Simulation summary

Formula & Case & Theory & Remark & Nearest-neighbor distance from the molecule's O to inhibitor F [angstrom] & Precursor Ru height above the top non-hydrogen atom of the undisturbed layer [angstrom] & net Bader charge on the adsorbed molecule [e] \\
\hline
bare TiN(100) surface & tricarbonyl(trimethylenemethane)ruthenium adsorbed on a full inhibitor layer of CF3C2H4SH (bound by CF3C2H4SH → C3H4SF3* + ½ H2; 5.6 per nm²), less one molecule per cell,, lateral cell area: 1.78 nm² & r2SCAN+rVV10 & its electronic state is in doubt & 2.79 & 1.6 & 0.03 \\